r2SCAN predicts that a silver atom occupying a tantalum lattice site in anosovite-type tantalum(V) nitride (site 8f (6 × N, mean bond length 2.09 Å)) (remark: this charge state isn't settled) has a Bader charge of the Ag atom (defect charge -2) of 0.94 e.